Computed values

* AlP (F-43m, No. 216), pure shear stress on the (111) plane in the [11-2] direction: r2SCAN bond distance r_Al–P (bond with the largest elongation, shear strain 38.5%) 2.438 Å, bond distance r_Al–P (bond with the largest elongation, shear strain 42%) 2.446 Å, bond distance r_Al–P (bond with the largest elongation, shear strain 45.5%) 2.454 Å, bond distance r_Al–P (bond with the largest elongation, shear strain 49%) 2.459 Å